Computed values

GGA-PBE run on CoFe7 in C2/m, no. 12, +1.5% uniaxial strain parallel to [001] finished: longest Co bond length in the first coordination shell = 2.499 Å, avg. transverse strain εT = -0.374 %
GGA-PBEsol run on Fe2Co in Fmmm, -1.5% biaxial strain in the (010) plane finished: longest Co bond length in the first coordination shell = 2.430 Å, strain component in the direction normal to (010) = 1.072 %
GGA-PBEsol run on NiCoGeSi in Pmc21, no. 26, -1.5% uniaxial strain parallel to [100] finished: longest Co bond length in the first coordination shell = 2.369 Å, avg. transverse strain εT = 0.625 %
GGA-PBE run on NiCo3Si8 in Cmmm, no. 65 finished: longest Co bond length in the first coordination shell = 2.328 Å
GGA-PBEsol run on NiPdCoMn in Pmmm, no. 47 finished: longest Co bond length in the first coordination shell = 2.578 Å
GGA-PBE run on Co2Ir2NiCu3 in P1, +0.8% biaxial strain in the (001) plane finished: longest Co bond length in the first coordination shell = 2.740 Å, strain component in the direction normal to (001) = -0.545 %
GGA-PBEsol run on RuCo5 in C2/m, -1% biaxial strain in the (100) plane finished: longest Co bond length in the first coordination shell = 2.526 Å, strain component in the direction normal to (100) = 0.410 %
GGA-PBE run on Cu4Ni2Co in Imm2, no. 44, +0.75% uniaxial strain parallel to [010] finished: longest Co bond length in the first coordination shell = 2.572 Å, avg. transverse strain εT = -0.283 %
GGA-PBEsol run on NiPt2CoFe4 in Cm, no. 8, -1.5% biaxial strain parallel to (001) finished: longest Co bond length in the first coordination shell = 2.620 Å, strain component in the direction normal to (001) = 1.801 %
GGA-PBEsol run on Fe3Co2 in Fmmm, +0.75% biaxial strain in the (001) plane finished: longest Co bond length in the first coordination shell = 2.432 Å, strain component in the direction normal to (001) = -0.539 %
GGA-PBE run on ordered CoGe0.5Si0.5 in P21, no. 4, -1% uniaxial strain parallel to [001] finished: longest Co bond length in the first coordination shell = 2.878 Å, avg. transverse strain εT = 0.284 %